formula & system & method & remark & result \\
\hline
aqueous complex formation ([Al(C5H7O2)(H2O)4]^2+ + C5H7O2^- = [Al(C5H7O2)2(H2O)2]^+ + 2 H2O) & ligand, in any protonation state: acetylacetonate & ωB97M-V/SMD//B3LYP-D4 with 12 explicit outer waters & this method missed its lab check; the method's mean absolute error on like measurements is 1.8 log units; a structure keeps a stray imaginary mode & log10 of the binding constant at 25 °C 8.5; standard Gibbs energy of reaction at 25 °C -48.5 kJ/mol \\
ligand-exchange equilibrium [Co(H2O)6]²⁺ + C3H10N2 ⇌ [Co(C3H10N2)(H2O)4]²⁺ + 2 H2O in water & ligand, in any protonation state: 1,3-diaminopropane & r2SCAN-D4/SMD//B3LYP-D4 with no outer waters & the same calculation in ωB97M-V/SMD missed its lab check; the method's mean absolute error on like measurements is 8.8 log units & log10 of the binding constant at 25 °C 11.3 \\
the aqueous equilibrium [Ni(H2O)6]²⁺ + C2H3N ⇌ [Ni(C2H3N)(H2O)5]²⁺ + H2O & ligand, in any protonation state: acetonitrile & ωB97M-V/C-PCM//B3LYP-D4 with no outer waters & the same calculation in ωB97M-V/SMD missed its lab check & log10 of the binding constant at 25 °C -0.2 \\
complexation equilibrium [Ni(H2O)6]²⁺ + HS⁻ ⇌ [Ni(HS)(H2O)5]⁺ + H2O in water & ligand, in any protonation state: sulfide & PBE0-D3(BJ)/SMD//B3LYP-D4 with 12 explicit outer waters & the same calculation in ωB97M-V/SMD missed its lab check; the method's mean absolute error on like measurements is 2.2 log units & log10 of the binding constant at 25 °C 5.5 \\
aqueous complex formation ([Sn(H2O)5]^2+ + C2H3O2^- = [Sn(C2H4O2)(OH)(H2O)2]^+ + 2 H2O) & ligand, in any protonation state: acetate & ωB97M-V/C-PCM//B3LYP-D4 with no outer waters & the same calculation in ωB97M-V/SMD missed its lab check & log10 of the binding constant at 25 °C 16.4 \\
aqueous complexation reaction [Bi(H2O)8]³⁺ + CH2N5⁻ = [Bi(CH3N5)(OH)(H2O)5]²⁺ + 2 H2O & ligand, in any protonation state: 5-aminotetrazolate & r2SCAN-D4/SMD//B3LYP-D4 with no outer waters & the same calculation in ωB97M-V/SMD missed its lab check; the method's mean absolute error on like measurements is 8.8 log units & log10 of the binding constant at 25 °C 10.3 \\
formation of [NiI(H2O)5]⁺ from [Ni(H2O)6]²⁺ and I⁻ in water with loss of H2O & - & ωB97M-V/SMD//B3LYP-D4 with no outer waters & this method missed its lab check; the method's mean absolute error on like measurements is 8.1 log units & log10 of the binding constant at 25 °C 3.8; standard Gibbs energy of reaction at 25 °C -21.6 kJ/mol \\
substitution of C6H5O⁻ for H2O in aqueous [Ga(H2O)6]³⁺ to form [Ga(C6H5O)(H2O)5]²⁺ & ligand, in any protonation state: phenolate & ωB97M-V/SMD//B3LYP-D4 with 12 explicit outer waters & this method missed its lab check; the method's mean absolute error on like measurements is 1.8 log units & log10 of the binding constant at 25 °C 5.5; standard Gibbs energy of reaction at 25 °C -31.2 kJ/mol \\